Within HSE06 ΔSCF on r2SCAN geometries, an O atom (neighbours Ga at 1.85 Å (which has 3 O), Ga at 1.90 Å (4 O), Ga at 1.90 Å (4 O); 1.91 Å from the defect) at an O vacancy holding one H (charge +1; as H on metal; the missing O was bonded to 3 Ga; nearest metals Ga at 1.8 Å, Ga at 1.9 Å, Ga at 2.5 Å, Zn at 3.4 Å and Zn at 3.6 Å) in a-GaZnO (Ga:Zn = 1:2) (remark: not checked against measurements; a learned potential made the glass; includes a lasting rearrangement of the glass; without the cell's charged background, about 0.2 eV higher per unit of positive charge) is found to have a core-level O 1s binding-energy shift (relative to its element's mean in the defect-free film) of 1.02 eV.
An O atom (bonded to 3 Zr at 2.01 to 2.19 Å; 2.5 Å from the defect's centre; 0.7 Å into the amorphous ZrO2 from the interface) at an O vacancy (charge 0; 1.9 Å into the amorphous ZrO2 from the interface) in a stack of amorphous ZrO2 on amorphous Al2O3 was studied in PBEsol ΔSCF on HSE06 geometries (remark: atoms' shifts narrowly missed their lab check; one small model of the interface), where its core-level O 1s binding-energy shift (relative to the mean line inside the amorphous ZrO2 without the defect) equals 0.03 eV, its initial-state part of the O 1s shift (relative to the mean line inside the amorphous ZrO2 without the defect) equals 0.14 eV and its final-state (screening) part of the O 1s shift (relative to the mean line inside the amorphous ZrO2 without the defect) equals -0.11 eV.
An O atom (neighbours In at 2.06 Å (which has 5 O), In at 2.14 Å (5 O), In at 2.36 Å (6 O), In at 2.42 Å (6 O); 3.62 Å from the defect) at an O vacancy (charge +2; the missing O was bonded to 4 In; nearest metals In at 2.1 Å, In at 2.2 Å, In at 2.4 Å, In at 2.6 Å and In at 3.5 Å) in a-InGaO (In:Ga = 3:1) was studied in LAK ΔSCF on r2SCAN geometries (remark: not checked against measurements; a learned potential made the glass; the structure isn't a minimum in HSE06; without the cell's charged background, about 0.2 eV higher per unit of positive charge), where its core-level O 1s binding-energy shift (relative to its element's mean in the defect-free film) equals 0.23 eV.
An O atom (bonded to 3 Hf at 1.96 to 2.17 Å; 3.1 Å from the defect's centre; 5.8 Å into the amorphous HfO2 from the other interface) at an O vacancy (charge +2; 3.7 Å into the amorphous HfO2 from the interface) in a stack of all-amorphous HfO₂-on-InGaZn₄O₇ stack was studied in HSE06 ΔSCF (remark: atoms' shifts narrowly missed their lab check; one small model of the interface; includes a wider rearrangement of the stack; atoms move off their sites; the defect has rebonded away from its first site), where its core-level O 1s binding-energy shift (relative to the same atom without the defect) equals 0.58 eV.
Within r2SCAN ΔSCF, an O atom (neighbours Ga at 1.85 Å (which has 4 O), Zn at 1.91 Å (4 O), Zn at 2.04 Å (4 O), Zn at 2.09 Å (4 O)) in a-GaZnO (Ga:Zn = 1:5) (quenched, defect-free, sample ID 5) (remark: not checked against measurements; a learned potential made the glass) is found to have a core-level O 1s binding-energy shift (relative to its element's mean in the defect-free film) of 0.41 eV.
Within PBEsol ΔSCF on HSE06 geometries, an O atom (bonded to 1 In at 2.14 Å and 3 Hf at 2.21 to 2.40 Å; 1.5 Å into the amorphous HfO2 from the interface) in a stack of all-amorphous HfO₂-on-InGaZnO₄ stack (remark: atoms' shifts narrowly missed their lab check; one small model of the interface) is found to have a core-level O 1s binding-energy shift (relative to the mean line inside the amorphous HfO2) of 0.59 eV, an initial-state part of the O 1s shift (relative to the mean line inside the amorphous HfO2) of 0.78 eV and a final-state (screening) part of the O 1s shift (relative to the mean line inside the amorphous HfO2) of -0.19 eV.
Within r2SCAN ΔSCF, an O atom (of a hydroxyl; neighbours Ga at 1.87 Å (which has 4 O), In at 2.19 Å (6 O); H at 0.989 Å; 0.99 Å from the defect) at interstitial H (charge -1; as a hydroxyl; nearest metals Ga at 2.5 Å, In at 2.7 Å, In at 2.8 Å, In at 3.0 Å and Ga at 3.0 Å) in amorphous multicomponent oxide with In, Ga and Zn cations in a mole ratio of 2:3:1 (remark: a learned potential made the glass; it may ionize in a larger cell; metals trap two of the electrons, and in HSE06 such forms are almost never as stable as charge +1; without the cell's charged background, about 0.2 eV higher per unit of positive charge) is found to have a core-level O 1s binding-energy shift (relative to its element's mean in the defect-free film) of 0.65 eV.
An O atom (bonded to 1 Zr at 2.07 Å and 2 Hf at 2.17 to 2.19 Å; 4.1 Å from the defect's centre; 4.3 Å into the amorphous Hf0.5Zr0.5O2 from the SiO2/Hf0.5Zr0.5O2 interface nearest the channel's upper face) at interstitial H (charge -1; 4.7 Å into the amorphous Hf0.5Zr0.5O2 from the SiO2/Hf0.5Zr0.5O2 interface nearest the channel's lower face) in a stack of Hf0.5Zr0.5O2/SiO2 on Si(001) was studied in r2SCAN ΔSCF on HSE06 geometries (remark: atoms' shifts narrowly missed their lab check; one small model of the interface; includes this model's interface dipole), where its core-level O 1s binding-energy shift (relative to the mean line inside the amorphous SiO2 on the channel's upper face without the defect) equals -1.91 eV.